Computed values

We ran PBE on Ca2CdAs2 (Cmc2_1) and found that its density is 4.39 g/cm³, its energy above competing phases is -47 meV/atom and its cohesive energy is 3.04 eV/atom.
When Y3Mg2Al9 (Immm) is calculated with PBE, the density is 3.25 g/cm³, the cohesive energy is 3.63 eV/atom and the states at Fermi level is 0.32 per eV per atom.
We ran r2SCAN+rVV10 on CsZnGaAs2 (I-4m2) and found that its density is 5.42 g/cm³, its energy above competing phases is -3 meV/atom and its cohesive energy is 2.85 eV/atom.
We ran PBE on TiVSi (P4/nmm) and found that its density is 4.83 g/cm³, its energy above competing phases is -2 meV/atom, its cohesive energy is 5.75 eV/atom and its states at Fermi level is 0.57 per eV per atom.
When KRuI3 (P6_3/mmc) is calculated with r2SCAN+rVV10, the density is 5.02 g/cm³ and the cohesive energy is 3.00 eV/atom.
When Li2BaSiS4 (I-42m) is calculated with r2SCAN+rVV10, the density is 2.94 g/cm³, the energy above competing phases is -13 meV/atom and the cohesive energy is 4.43 eV/atom.
When VO (Cmcm) is calculated with r2SCAN+U, the density is 5.56 g/cm³ and the energy above competing phases is 36 meV/atom. Experimentally, VO (NaCl structure, Fm-3m) has a density of 5.6 g/cm³ (about 15% Schottky vacancies, pyknometry).
When Y3Co2N3 (I4/mmm) is calculated with r²SCAN, the density is 6.16 g/cm³, the energy above competing phases is 225 meV/atom, the cohesive energy is 5.77 eV/atom and the states at Fermi level is 0.08 per eV per atom.
When Na3AuS2 (R-3c) is calculated with r²SCAN, the density is 3.95 g/cm³, the energy above competing phases is -26 meV/atom and the cohesive energy is 3.16 eV/atom.
We ran r2SCAN+rVV10 on Tl3AsS3 (R3m) and found that its density is 7.05 g/cm³, its energy above competing phases is -26 meV/atom and its cohesive energy is 3.16 eV/atom. In experiments on it, the density is 7.1 g/cm³ (ellisite, synthetic).
We ran r²SCAN on TlInBr2 (Pmma) and found that its density is 5.93 g/cm³, its energy above competing phases is 7 meV/atom and its cohesive energy is 2.65 eV/atom.
We ran r2SCAN+rVV10 on VReCl6 (P31m) and found that its density is 3.94 g/cm³, its energy above competing phases is 26 meV/atom and its cohesive energy is 3.88 eV/atom.
We ran r²SCAN on LuIrBe (P4/nmm) and found that its density is 12.82 g/cm³, its energy above competing phases is 5 meV/atom, its cohesive energy is 5.85 eV/atom and its states at Fermi level is 0.44 per eV per atom.
We ran r2SCAN+rVV10 on K2MgI4 (P2_1) and found that its density is 3.43 g/cm³ and its cohesive energy is 2.81 eV/atom.
We ran r²SCAN on ScPtAl (P63/mmc) and found that its density is 8.64 g/cm³, its energy above competing phases is 71 meV/atom, its cohesive energy is 5.59 eV/atom and its states at Fermi level is 0.39 per eV per atom.
We ran r²SCAN on ScCoGe (Pnma) and found that its density is 6.45 g/cm³.
We ran r2SCAN+D4 on Bi2Ge2TeSe4 (P-3m1) and found that its density is 6.86 g/cm³ and its energy above competing phases is 50 meV/atom.
We ran r2SCAN+rVV10 on Ag2BeI4 (I-42m) and found that its density is 5.27 g/cm³, its energy above competing phases is 51 meV/atom and its cohesive energy is 2.67 eV/atom.
We ran PBE on SiBCP (P3m1) and found that its density is 3.05 g/cm³, its cohesive energy is 5.81 eV/atom and its states at Fermi level is 0.05 per eV per atom.
When Rb3As7 (Cm) is calculated with r2SCAN+rVV10, the density is 3.65 g/cm³, the energy above competing phases is 52 meV/atom and the cohesive energy is 2.79 eV/atom.
When NaCa2TiO4 (C2/c) is calculated with r²SCAN, the density is 3.63 g/cm³, the energy above competing phases is 59 meV/atom and the cohesive energy is 5.57 eV/atom.
When MnOsIrGa (F-43m) is calculated with r²SCAN, the density is 15.47 g/cm³, the energy above competing phases is 59 meV/atom, the cohesive energy is 5.62 eV/atom and the states at Fermi level is 0.49 per eV per atom.
We ran r²SCAN on Ti5Ni4In (P4/m) and found that its density is 6.73 g/cm³, its energy above competing phases is 25 meV/atom, its cohesive energy is 4.80 eV/atom and its states at Fermi level is 0.78 per eV per atom.
We ran r²SCAN on Li4SiO4 (P-42_1c) and found that its density is 2.41 g/cm³, its energy above competing phases is 58 meV/atom and its cohesive energy is 4.98 eV/atom. In the lab, Li4SiO4 (P21/m) shows a density of 2.39 g/cm³ (theoretical density).